Computed values

amorphous HfO2 film surface with an areal OH density of 6.7/nm², reaction O-H* + ZnEt2 → O-ZnEt* + C2H6 (ZnEt2 = diethylzinc) at a full inhibitor layer of butanethiol (bound by BuSH + OH* → C4H9S* + H2O; 3.3 per nm²), less one molecule per cell,, lateral cell area 1.19 nm², under 10 Pa of gas / transition-state theory on rev-vdW-DF2//r2SCAN+rVV10 (remark: not checked against measurements; one patch of a glass that a learned potential made; with estimated vibrations) / log₁₀ of the net reaction rate per surface site (s⁻¹) at 150 °C, side reactions ignored: -0.6 / log₁₀ of the net reaction rate per surface site (s⁻¹) at 250 °C, side reactions ignored: -0.7 / log₁₀ of the net reaction rate per surface site (s⁻¹) at 350 °C, side reactions ignored: -0.7
bare Cu(111), reaction [C4H9S]* + SiH3(NSi2H6) → NSi2H6* + [C4H9S]SiH3 at a full inhibitor layer of butanethiol (bound by BuSH → C4H9S* + ½ H2; 6.1 per nm²), less one molecule per cell,, 1.48 nm² cell, gas at 10 Pa / transition-state theory on optB88-vdW//r2SCAN+rVV10 (remark: not checked against measurements; an unconfirmed saddle; other bonds change too; with estimated vibrations) / log₁₀ of the net reaction rate per surface site (s⁻¹) at 150 °C, side reactions ignored: -26.2 / log₁₀ of the net reaction rate per surface site (s⁻¹) at 250 °C, side reactions ignored: -21.6 / log₁₀ of the net reaction rate per surface site (s⁻¹) at 350 °C, side reactions ignored: -18.4
clean Mo(110), reaction [C6H5N]H* + InCp → [C6H5N]In* + CpH (InCp = (cyclopentadienyl)indium) at a full inhibitor layer of aniline (bound by aniline → C6H6N* + ½ H2; 2.6 per nm²), lateral cell area 1.54 nm², under 10 Pa of gas / transition-state theory on optB88-vdW//r2SCAN+rVV10 (remark: not checked against measurements; an unconfirmed saddle; with estimated vibrations) / log₁₀ of the net reaction rate per surface site (s⁻¹) at 150 °C, side reactions ignored: -11.4 / log₁₀ of the net reaction rate per surface site (s⁻¹) at 250 °C, side reactions ignored: -9.3 / log₁₀ of the net reaction rate per surface site (s⁻¹) at 350 °C, side reactions ignored: -7.8
clean TiN (100) facet, reaction RuCpEt(CO)2 → Ru(C5H5)Et(CO)* + CO* (RuCpEt(CO)2 = dicarbonyl(cyclopentadienyl)(ethyl)ruthenium) at a full inhibitor layer of aniline (bound by aniline → C6H6N* + ½ H2; 4.5 per nm²), lateral cell area 1.78 nm², under 10 Pa of gas / transition-state theory on rev-vdW-DF2//r2SCAN+rVV10 (remark: not checked against measurements; from a constrained structure, not a true saddle; the final products' energy is unknown; with estimated vibrations) / log₁₀ of the net reaction rate per surface site (s⁻¹) at 150 °C, side reactions ignored: -44.7 / log₁₀ of the net reaction rate per surface site (s⁻¹) at 250 °C, side reactions ignored: -36.5 / log₁₀ of the net reaction rate per surface site (s⁻¹) at 350 °C, side reactions ignored: -31.0